Formula, System, Theory, Remark, 0 K thermochemical limit for the reaction [eV]
electron-impact ion-pair formation of Ta⁺ and I⁻ from gas-phase TaI, -, B2GP-PLYP-D3(BJ)//ωB97X-D3(BJ), not checked against measurements; a ground state's spin is unsure; an atom's spin-orbit lowering may be too small, 7.19
gas-phase dissociative electron attachment e⁻ + InMe(AsH3) → InMe⁻ + AsH3, -, PBE0-D3(BJ)//ωB97X-D3(BJ), not checked against measurements, -0.07
"the gas-phase ion-pair formation e⁻ + Rh(acac)(C4H6) → Rh(acac)⁻ + 1,3-C4H6⁺ + e⁻", "acac: acetylacetonato, ligand: butadiene", r²SCAN-D4//ωB97X-D3(BJ), not checked against measurements; a ground state's spin is unsure, 11.25
gas-phase dissociative electron attachment e⁻ + InBr3(OMe2) → InBr2(OMe2)⁻ + Br, -, PBE0-D3(BJ)//ωB97X-D3(BJ), not checked against measurements, 0.54
gas-phase DEA reaction MoF₃Cl + e⁻ → MoF₃⁻ + Cl, -, ωB97M-V//ωB97X-D3(BJ), not checked against measurements; a ground state's spin is unsure, 2.06
"OH⁻ formation from gaseous SnH₂(OH)₂ by electron-induced ion-pair dissociation, leaving SnH₂(OH)⁺", -, ωB97M-V//ωB97X-D3(BJ), not checked against measurements, 9.68
Ru(CO)₃(NH₃)⁻ + CO⁺ ion-pair channel of gas-phase Ru(CO)₄(NH₃) under electron impact, -, r²SCAN-D4//ωB97X-D3(BJ), not checked against measurements, 14.37
gas-phase reaction e + RuF(CO)₂ → CO⁺ + RuF(CO) + 2e, -, ωB97M-V//ωB97X-D3(BJ), not checked against measurements, 16.28
the gas-phase ion-pair formation e⁻ + OsBr2 → OsBr⁺ + Br⁻ + e⁻, -, PBE0-D3(BJ)//ωB97X-D3(BJ), not checked against measurements, 8.64
gas-phase ion-pair formation e⁻ + InMe2(NMe2) → InMe2⁺ + NMe2⁻ + e⁻, -, CCSD(T)//ωB97X-D3(BJ), not checked against measurements, 8.14
electron ionization of gaseous AsCl with loss of a neutral chlorine atom to leave As⁺ + 2e⁻, -, CCSD(T)//ωB97X-D3(BJ), not checked against measurements; an atom's spin-orbit lowering may be too small, 12.77
dissociative ionization of gaseous SnH₂F₂ into SnHF₂ + H⁺ + 2 e⁻ by electron impact, -, PBE0-D3(BJ)//ωB97X-D3(BJ), not checked against measurements, 16.59